Calculated properties

According to binary-encounter-Bethe (BEB) theory on Hartree-Fock orbitals with an ωB97M-V threshold, gaseous SnHEt (name: ethylhydridotin) (remark: not checked against measurements) has a ⟨σ_ion v⟩ for Maxwellian electrons at kT_e = 2 eV of 7.5e-16 m³/s, a ⟨σ_ion v⟩ for Maxwellian electrons at kT_e = 3 eV of 4.4e-15 m³/s, a ⟨σ_ion v⟩ for Maxwellian electrons at kT_e = 5 eV of 2.2e-14 m³/s and a ⟨σ_ion v⟩ for Maxwellian electrons at kT_e = 10 eV of 9.2e-14 m³/s.
According to binary-encounter-Bethe (BEB) theory on Hartree-Fock orbitals with an ωB97M-V threshold, gaseous ZnO (name: zinc monoxide) (remark: not checked against measurements; its ionization threshold is unsure; spin-contaminated) has a ⟨σ_ion v⟩ for Maxwellian electrons at kT_e = 2 eV of 1.8e-16 m³/s, a ⟨σ_ion v⟩ for Maxwellian electrons at kT_e = 3 eV of 1.2e-15 m³/s, a ⟨σ_ion v⟩ for Maxwellian electrons at kT_e = 5 eV of 6.4e-15 m³/s and a ⟨σ_ion v⟩ for Maxwellian electrons at kT_e = 10 eV of 3e-14 m³/s.
According to binary-encounter-Bethe (BEB) theory on Hartree-Fock orbitals with an ωB97M-V threshold, gaseous Si(SiH3)Cl (name: chloro(silyl)silicon) (remark: not checked against measurements) has a ⟨σ_ion v⟩ for Maxwellian electrons at kT_e = 2 eV of 5.6e-16 m³/s, a ⟨σ_ion v⟩ for Maxwellian electrons at kT_e = 3 eV of 3.7e-15 m³/s, a ⟨σ_ion v⟩ for Maxwellian electrons at kT_e = 5 eV of 2e-14 m³/s and a ⟨σ_ion v⟩ for Maxwellian electrons at kT_e = 10 eV of 9.3e-14 m³/s.
According to binary-encounter-Bethe (BEB) theory on Hartree-Fock orbitals with an ωB97M-V threshold, gaseous SiHEt (name: ethylhydridosilicon) (remark: not checked against measurements) has a ⟨σ_ion v⟩ for Maxwellian electrons at kT_e = 2 eV of 5.6e-16 m³/s, a ⟨σ_ion v⟩ for Maxwellian electrons at kT_e = 3 eV of 3.4e-15 m³/s, a ⟨σ_ion v⟩ for Maxwellian electrons at kT_e = 5 eV of 1.8e-14 m³/s and a ⟨σ_ion v⟩ for Maxwellian electrons at kT_e = 10 eV of 7.9e-14 m³/s.
At the binary-encounter-Bethe (BEB) theory on Hartree-Fock orbitals with an ωB97M-V threshold level, gaseous Ir(CO)(NH3) (name: ammine(carbonyl)iridium) (remark: not checked against measurements; Hartree-Fock's electronic state may differ from DFT's) shows a ⟨σ_ion v⟩ for Maxwellian electrons at kT_e = 2 eV of 8.8e-16 m³/s, a ⟨σ_ion v⟩ for Maxwellian electrons at kT_e = 3 eV of 5e-15 m³/s, a ⟨σ_ion v⟩ for Maxwellian electrons at kT_e = 5 eV of 2.4e-14 m³/s and a ⟨σ_ion v⟩ for Maxwellian electrons at kT_e = 10 eV of 1e-13 m³/s.
At the binary-encounter-Bethe (BEB) theory on Hartree-Fock orbitals with an ωB97M-V threshold level, gaseous GeF2(OH) (name: difluoro(hydroxo)germanium) (remark: not checked against measurements) shows a ⟨σ_ion v⟩ for Maxwellian electrons at kT_e = 2 eV of 4.5e-17 m³/s, a ⟨σ_ion v⟩ for Maxwellian electrons at kT_e = 3 eV of 4.6e-16 m³/s, a ⟨σ_ion v⟩ for Maxwellian electrons at kT_e = 5 eV of 4e-15 m³/s and a ⟨σ_ion v⟩ for Maxwellian electrons at kT_e = 10 eV of 2.8e-14 m³/s.
At the binary-encounter-Bethe (BEB) theory on Hartree-Fock orbitals with an ωB97M-V threshold level, gaseous Sc(NH2)3 (name: triamidoscandium) (remark: not checked against measurements; Hartree-Fock's electronic state may differ from DFT's) shows a ⟨σ_ion v⟩ for Maxwellian electrons at kT_e = 2 eV of 4.3e-16 m³/s, a ⟨σ_ion v⟩ for Maxwellian electrons at kT_e = 3 eV of 3.1e-15 m³/s, a ⟨σ_ion v⟩ for Maxwellian electrons at kT_e = 5 eV of 1.8e-14 m³/s and a ⟨σ_ion v⟩ for Maxwellian electrons at kT_e = 10 eV of 8.5e-14 m³/s.
According to binary-encounter-Bethe (BEB) theory on Hartree-Fock orbitals with an ωB97M-V threshold, gaseous BaS (name: barium monosulfide) (remark: not checked against measurements; too low, as an outer core shell is left out) has a ⟨σ_ion v⟩ for Maxwellian electrons at kT_e = 2 eV of 5.8e-15 m³/s, a ⟨σ_ion v⟩ for Maxwellian electrons at kT_e = 3 eV of 2.2e-14 m³/s, a ⟨σ_ion v⟩ for Maxwellian electrons at kT_e = 5 eV of 7.2e-14 m³/s and a ⟨σ_ion v⟩ for Maxwellian electrons at kT_e = 10 eV of 2e-13 m³/s.
According to binary-encounter-Bethe (BEB) theory on Hartree-Fock orbitals with an ωB97M-V threshold, gaseous Hf(NMe2)(OH) (name: (dimethylamido)(hydroxo)hafnium) (remark: not checked against measurements; Hartree-Fock's electronic state may differ from DFT's) has a ⟨σ_ion v⟩ for Maxwellian electrons at kT_e = 2 eV of 2.1e-15 m³/s, a ⟨σ_ion v⟩ for Maxwellian electrons at kT_e = 3 eV of 9e-15 m³/s, a ⟨σ_ion v⟩ for Maxwellian electrons at kT_e = 5 eV of 3.5e-14 m³/s and a ⟨σ_ion v⟩ for Maxwellian electrons at kT_e = 10 eV of 1.3e-13 m³/s.
At the binary-encounter-Bethe (BEB) theory on Hartree-Fock orbitals with an ωB97M-V threshold level, gaseous triazole (name: 1,2,4-triazole) (remark: not checked against measurements) shows a ⟨σ_ion v⟩ for Maxwellian electrons at kT_e = 2 eV of 1.5e-16 m³/s, a ⟨σ_ion v⟩ for Maxwellian electrons at kT_e = 3 eV of 1.4e-15 m³/s, a ⟨σ_ion v⟩ for Maxwellian electrons at kT_e = 5 eV of 9.4e-15 m³/s and a ⟨σ_ion v⟩ for Maxwellian electrons at kT_e = 10 eV of 5.3e-14 m³/s.
At the binary-encounter-Bethe (BEB) theory on Hartree-Fock orbitals with an ωB97M-V threshold level, gaseous NHF (name: fluorohydridonitrogen) (remark: not checked against measurements) shows a ⟨σ_ion v⟩ for Maxwellian electrons at kT_e = 2 eV of 1.6e-17 m³/s, a ⟨σ_ion v⟩ for Maxwellian electrons at kT_e = 3 eV of 1.9e-16 m³/s, a ⟨σ_ion v⟩ for Maxwellian electrons at kT_e = 5 eV of 1.8e-15 m³/s and a ⟨σ_ion v⟩ for Maxwellian electrons at kT_e = 10 eV of 1.3e-14 m³/s.
According to binary-encounter-Bethe (BEB) theory on Hartree-Fock orbitals with an ωB97M-V threshold, gaseous IrH (name: iridium monohydride) (remark: not checked against measurements; Hartree-Fock's electronic state may differ from DFT's) has a ⟨σ_ion v⟩ for Maxwellian electrons at kT_e = 2 eV of 4.2e-16 m³/s, a ⟨σ_ion v⟩ for Maxwellian electrons at kT_e = 3 eV of 2.9e-15 m³/s, a ⟨σ_ion v⟩ for Maxwellian electrons at kT_e = 5 eV of 1.5e-14 m³/s and a ⟨σ_ion v⟩ for Maxwellian electrons at kT_e = 10 eV of 6.6e-14 m³/s.
At the binary-encounter-Bethe (BEB) theory on Hartree-Fock orbitals with an ωB97M-V threshold level, gaseous Hf(NEt2) (name: (diethylamido)hafnium) (remark: not checked against measurements; Hartree-Fock's electronic state may differ from DFT's) shows a ⟨σ_ion v⟩ for Maxwellian electrons at kT_e = 2 eV of 3.2e-15 m³/s, a ⟨σ_ion v⟩ for Maxwellian electrons at kT_e = 3 eV of 1.3e-14 m³/s, a ⟨σ_ion v⟩ for Maxwellian electrons at kT_e = 5 eV of 4.9e-14 m³/s and a ⟨σ_ion v⟩ for Maxwellian electrons at kT_e = 10 eV of 1.8e-13 m³/s.
According to binary-encounter-Bethe (BEB) theory on Hartree-Fock orbitals with an ωB97M-V threshold, gaseous CBrI2 (name: bromodiiodomethyl radical) (remark: not checked against measurements) has a ⟨σ_ion v⟩ for Maxwellian electrons at kT_e = 2 eV of 8.3e-16 m³/s, a ⟨σ_ion v⟩ for Maxwellian electrons at kT_e = 3 eV of 5.6e-15 m³/s, a ⟨σ_ion v⟩ for Maxwellian electrons at kT_e = 5 eV of 3.1e-14 m³/s and a ⟨σ_ion v⟩ for Maxwellian electrons at kT_e = 10 eV of 1.4e-13 m³/s.
According to binary-encounter-Bethe (BEB) theory on Hartree-Fock orbitals with an ωB97M-V threshold, gaseous CoF2(NH2) (name: amidodifluorocobalt) (remark: not checked against measurements; Hartree-Fock's electronic state may differ from DFT's) has a ⟨σ_ion v⟩ for Maxwellian electrons at kT_e = 2 eV of 5.6e-17 m³/s, a ⟨σ_ion v⟩ for Maxwellian electrons at kT_e = 3 eV of 5.6e-16 m³/s, a ⟨σ_ion v⟩ for Maxwellian electrons at kT_e = 5 eV of 4.7e-15 m³/s and a ⟨σ_ion v⟩ for Maxwellian electrons at kT_e = 10 eV of 3.2e-14 m³/s.
According to binary-encounter-Bethe (BEB) theory on Hartree-Fock orbitals with an ωB97M-V threshold, gaseous CBr (name: bromomethylidyne radical) (remark: not checked against measurements) has a ⟨σ_ion v⟩ for Maxwellian electrons at kT_e = 2 eV of 1.9e-16 m³/s, a ⟨σ_ion v⟩ for Maxwellian electrons at kT_e = 3 eV of 1.4e-15 m³/s, a ⟨σ_ion v⟩ for Maxwellian electrons at kT_e = 5 eV of 8.8e-15 m³/s and a ⟨σ_ion v⟩ for Maxwellian electrons at kT_e = 10 eV of 4.3e-14 m³/s.